1. wurtzite AlN, C$_{\mathrm{N}}$-Mg$_{\mathrm{Al}}$ associate, charge -1, spin 1/2, about C3v symmetry, nucleus: Al with 3 N at 1.89 to 1.92 Å and 1 C at 1.91 Å, 1.91 Å from the atom with the most spin, mean of 3 alike: HSE (remark: the isotropic part lacks core polarization) smallest-magnitude principal value of the ²⁷Al hyperfine tensor -25.4 MHz, intermediate-magnitude principal value of the ²⁷Al hyperfine tensor -30.6 MHz, largest-magnitude principal value of the ²⁷Al hyperfine tensor -31.5 MHz
2. theta-Al$_{2}$O$_{3}$, Mg$_{\mathrm{Al}}$-N$_{\mathrm{O}}$ associate, charge +1, spin 1/2, on the O site with 3 Al at a mean 1.83 Å and the Al site with 6 O at a mean 1.93 Å, about C1 symmetry, nucleus: Al with 3 O at 1.72 to 1.76 Å and 1 N at 1.91 Å, 1.91 Å from the atom with the most spin: HSE (remark: the isotropic part lacks core polarization) smallest-magnitude principal value of the ²⁷Al hyperfine tensor -21.9 MHz, intermediate-magnitude principal value of the ²⁷Al hyperfine tensor -25.8 MHz, largest-magnitude principal value of the ²⁷Al hyperfine tensor -26.3 MHz